HISS+SOC predicts that the Ba4GeBr4 (001) surface (C2/m) (10.0 Å thick) has a theoretical minimum direct band gap of 1.157 eV.
HSE12 predicts that the KCd2Zn2As3 (11-20) surface (R-3m) (10.5 Å thick) has a theoretical minimum direct band gap of 1.078 eV.
HSE06 gives the (11-20) surface of NaBeP (P63/mmc) (9.2 Å film) a theoretical minimum direct band gap of 2.448 eV.
PBEsol gives BaCF (C2/m) a theoretical minimum direct band gap of 3.433 eV.
HSE06 predicts that the YHOSe (100) surface (P21/m) (10.3 Å thick) has a theoretical minimum direct band gap of 3.589 eV.
MS-B86bl predicts that the ZrS2 (001) surface (Fd-3m) (7.7 Å thick) has a theoretical minimum direct band gap of 0.876 eV.
HISS+SOC gives the ZrAuGa (110) surface (F-43m) (4.4 Å thick) a theoretical minimum direct band gap of 0.298 eV.
r2SCAN+D3(BJ) predicts that the RbLiWO4 (100) surface (I-4) (8.6 Å thick) has a theoretical minimum direct band gap of 5.039 eV.